Simulation summary

PBEsol, with HSE06's band energies gives P2SrZn2 (P-3m1, #164) (carriers: both) a DOS effective mass m*_d of electrons with HSE06 band energies of 1.22 mₑ, a μ_h (best axis, full matrix elements) of 210 cm2/V·s, a μ_h ⊥ c (tetragonal, trigonal or hexagonal) of 210 cm2/V·s, a hole mobility parallel to the c axis of a uniaxial crystal of 100 cm2/V·s, a hole mobility weighted by the density-of-states effective mass to the power 3/2 of 58 cm2/V·s and a hole transport lifetime τ_tr of 41 fs.